First-principles data

Mn5Fe4O12 in P-1
functional: r2SCAN+U
theoretical density: 4.90 g/cc
formation energy ΔE_cp relative to the most competing phases: 8 meV atom⁻¹

Ba3Ge6O9N4 in P3
functional: Meep, on r2SCAN with the gap of HSE06
flat-lens zone efficiency at λ = 365 nm: 44.3 %

ZrSnO4 in P2/c, temperature: 900, bands: hse06, carriers: electrons, doping: 19
functional: perturbation theory (r2SCAN)
electronic dielectric constant supplied to AMSET: 4.4

BaGe2O5 in Cmce
functional: Boltzmann equation in r2SCAN
coherence fraction κ_C/(κ_P + κ_C) at 300 K from r2SCAN BTE calculations: 6.64 %
smallest principal value of the lattice thermal conductivity tensor at 300 K calculated with the r²SCAN functional: 2.49 W/(m·K)
mean relative phonon linewidth at 300 K (BTE, r2SCAN): 1.74 %
mean κ_lat at T = 300 K obtained by solving the phonon Boltzmann equation with r2SCAN force constants: 4.80 W/(m·K)

ordered Hg0.25Zn0.75Te(110) slab in I-42m
functional: r2SCAN
surface energy γ: 0.27 J/m2

Hf2NbAl in Cmcm
functional: OFR2
V/N: 19.0 Å³/atom

ZnCu2GeSeS3 in Cm
functional: r2SCAN
E_form: -0.53 eV per atom

V3K2O8 in P4bm
functional: r2SCAN+U
shear modulus: 19 GPa
Young's modulus: 50 GPa

PbSrO2(001) slab in C2/c
functional: r2SCAN
surface energy γ: 0.43 J/m2

LuGeO3Cl in C2/m
functional: HSE06
V/N: 14.0 Å³/atom

InYSe3 in Pnma, wavelength: 980, thickness: 1500, diameter: 20, bias: 2, gap: HSE06, bands: hse06
functional: a photodiode's simulation (drift-diffusion, with HSE06's gap and carriers and r2SCAN+rVV10's spectrum)
QE at 980 nm: 0.00 %
bandwidth × quantum efficiency: 0.00 GHz

Y5Se5S2 in C2/m
functional: r2SCAN+rVV10
hyperbolic bandwidth: 0.49 eV
C* (CIE L*C*h): 9
CIELAB L*: 50
a* (+ red, − green): -1
CIELAB yellow-blue coordinate b*: -9
smallest principal plasma frequency ħω_p: 1.03 eV